Computed values

r2SCAN gives TbAl2Si2 (P-3m1) a nearest neighbours (Al–Si) of 2.49 Å and a nearest neighbours (Tb–Si) of 2.97 Å.

r2SCAN predicts that La₄Ni₂InGe₄ (C2/m, #12) has a nearest neighbours (Ni–Ge) of 2.42 Å, a nearest neighbours (In–Ge) of 3.02 Å and a nearest neighbours (La–Ge) of 3.09 Å.

r²SCAN+rVV10 predicts that Rb₂CdBr₃Cl (Immm, #71) has a nearest neighbours (Cd–Cl) of 2.61 Å, a nearest neighbours (Cd–Br) of 2.71 Å and a nearest neighbours (Rb–Br) of 3.37 Å.

r2SCAN predicts that Li₂CaNiH₈ (P3̄m1, #164) has a nearest neighbours (Ni–H) of 1.48 Å, a nearest neighbours (Li–H) of 1.82 Å and a nearest neighbours (Ca–H) of 2.53 Å.

r2SCAN gives Sr₂Pt₄Ge₃As (P4̄m2, #115) a nearest neighbours (Pt–Ge) of 2.52 Å, a nearest neighbours (Pt–As) of 2.54 Å and a nearest neighbours (Sr–Ge) of 3.30 Å.

r2SCAN predicts that SrFeRhSi₂ (I4̄m2, #119) has a nearest neighbours (Fe–Si) of 2.36 Å, a nearest neighbours (Rh–Si) of 2.36 Å and a nearest neighbours (Sr–Si) of 3.24 Å.

r2SCAN predicts that Cu₄AgAu₃ (I4/mmm, #139) has a nearest neighbours (Cu–Au) of 2.68 Å and a nearest neighbours (Cu–Ag) of 2.69 Å.

r2SCAN predicts that Ba₃ReO₅Cl₂ (Cmcm, #63) has a nearest neighbours (Re–O) of 1.71 Å, a nearest neighbours (Ba–O) of 2.62 Å and a nearest neighbours (Ba–Cl) of 3.18 Å.

r2SCAN predicts that Sc₅MgRu₄ (P4/mmm, #123) has a nearest neighbours (Sc–Ru) of 2.68 Å and a nearest neighbours (Mg–Mg) of 3.22 Å.

r2SCAN gives NbCoIr (P63/mmc) a nearest neighbours (Nb–Co) of 2.45 Å and a nearest neighbours (Ir–Ir) of 2.68 Å.

r²SCAN+U predicts that AcPaMo₂O₈ (I4̄, #82) has a nearest neighbours (Mo–O) of 1.95 Å, a nearest neighbours (Pa–O) of 2.30 Å and a nearest neighbours (Ac–O) of 2.49 Å.

r²SCAN+U+rVV10 gives LiMn₅Br₁₂ (C2/m, #12) a nearest neighbours (Mn–Br) of 2.58 Å and a nearest neighbours (Li–Br) of 2.67 Å.